First-principles data

Hf/Rh(111) (single adatom, B step, triangular microfacet)
functional: PBEsol
remark: the same calculation in r2SCAN+rVV10 missed its lab check on barriers
upper-terrace diffusion barrier (hopping): 0.318 eV
activation energy for adatom hopping along the foot of the step: 0.414 eV
activation energy for hopping down over the step edge, starting at the upper edge: 1.097 eV
Ehrlich–Schwöbel barrier via hopping (saddle-point energy at the step minus that on the terrace): 0.917 eV
Eex for descent of the step (from the upper edge): 0.329 eV
excess energy of the exchange-descent transition state over the terrace-diffusion transition state: 0.149 eV